First-principles data

Formula	Space group	System	Method	Remark	Result
Nb-W-Pt-Al compound Nb3W3PtAl	#146	-	LDA	-	calculated band gap 0.00 eV
Co6ZrSi4 (cobalt zirconium silicide)	#187	neutral vacant silicon site (Vac(Si)) (6-fold site), calculated in a cell of 33 atoms	PBEsol	-	electronic density of states near the Fermi level (within about 0.4 eV) 0.773 states/eV per atom; spin polarisation of the electronic states near the Fermi level -1.10 %; net spin magnetic moment per cell 0.277 μB; largest single-site spin moment (m_max) 0.071 μB
Cs2NH5	#8	-	LDA	-	ΔE_f -0.41 eV per atom
In4GeS3	#59	(1 0 0) surface, d_slab = 13.9 Å	r²SCAN+SOC	doubtful: it includes the strain energy of another functional's geometry	surface energy 0.30 J m-2
Zr-Nb compound Zr2Nb	#129	-	PBEsol	-	mean atomic volume 20.6 Å3/atom
CaPd6Bi	P4/mmm	Sr substituting for Ca, 1 in 4	MS-B86bl	-	electronic density of states near the Fermi level (within about 0.4 eV) 0.566 states/eV per atom
Hf-Pd-Cu compound HfPd2Cu	#123	(1 1 0) surface, d_slab = 7.1 Å	HSE06	-	electronic density of states near the Fermi level (within about 0.2 eV) 0.295 states/eV per atom
ordered Mg0.25Hg0.25Zn0.5S	#121	indium-on-mercury substitution (In(Hg)), 1 in every 4 substituted	r²SCAN+rVV10	-	calculated widest DOS gap near the Fermi level E_F 1.948 eV; calculated HOMO-LUMO gap 0.000 eV
YAgSe2 (yttrium silver selenide)	#164	-	MS-PBEl	doubtful: it includes the strain energy of another functional's geometry	ΔE_f -1.21 eV per atom
Mg4Pd5Au	P4/mmm	-	HISS	-	calculated band gap 0.00 eV
Sr4Sb2O	#107	-	PBEsol	-	K_0 42 GPa
Zr3C2O	#12	(0 1 0) surface, d_slab = 9.8 Å	HISS	-	electronic density of states near the Fermi level (within about 0.2 eV) 0.282 states/eV per atom
ordered Si3.5Ge1.5C2	#1	-	r²SCAN	-	electronic density of states near the Fermi level (within about 0.4 eV) 0.085 states/eV per atom
RbKHgTe (rubidium potassium mercury telluride)	#216	strontium-on-potassium substitution (Sr(K)), 1 in every 8 substituted	MS-B86bl	doubtful: it includes the strain energy of another functional's geometry	substitutional energy 0.10 eV
Hf3Pd2In3	P-62m	(10-10) surface, 12.9 Å film	AM05	-	E_vac − E_F 3.76 eV
Y8C3NSe4	#166	chlorine-on-selenium substitution (Cl(Se)) (site 1 of 2), 1 in every 8 substituted	HSE06	-	electronic density of states near the Fermi level (within about 0.4 eV) 0.186 states/eV per atom
palmierite-type Ba3Nb2O8	-	lutetium-on-barium substitution (Lu(Ba)) (6-fold site), 1 in every 12 substituted	r²SCAN+D3(BJ)	-	substitutional energy 1.99 eV
Cs2SrSn2S4 (cesium strontium tin sulfide)	#12	(1 1 0) surface, d_slab = 7.9 Å	HLE16	-	CBM depth below vacuum 2.89 eV
SiTeS	C2	-	rev-vdW-DF2	-	Hill shear modulus 5.92 GPa; Young's modulus (Voigt–Reuss–Hill average) 15.44 GPa; polycrystalline Poisson's ratio ν (Hill average) 0.304
Heusler ScPd2In	Fm-3m	(110) surface, 9.2 Å film	PBEsol	-	E_vac − E_F 4.07 eV
Mg-Ti-Rh compound MgTi2Rh3	#123	neutral rhodium-on-titanium antisite (Rh(Ti)), supercell size: 24 atoms, reference: pure elements	SG4	-	E_f 1.47 eV
Ga5AlN6 (gallium aluminum nitride)	#25	-	B3LYP	-	calculated widest DOS gap near the Fermi level E_F 3.771 eV; calculated HOMO-LUMO gap 3.771 eV
ordered AlAs0.4Sb0.6	#8	-	PET-OMat-S (machine-learned potential)	-	ΔE_f -0.26 eV per atom
alpha-RbN3	I4/mcm	Ba substituting for Rb, 1 in 8	LDA	doubtful	net spin magnetic moment per cell 0.006 μB; largest single-site spin moment (m_max) 0.001 μB